DFT results

When the Ru_i defect in baddeleyite-type HfO2 (total spin moment of 1 μB in the +3 charge state and 2 μB in the +2 charge state) is calculated with r2SCAN (remark: a lower electronic state was found; the spin is unsure; from an extrapolated curve; such barriers missed their lab check, and real ones can be far lower), the electron capture barrier Eb (classical, CCD, initial charge state q = +3) is 0.33 eV.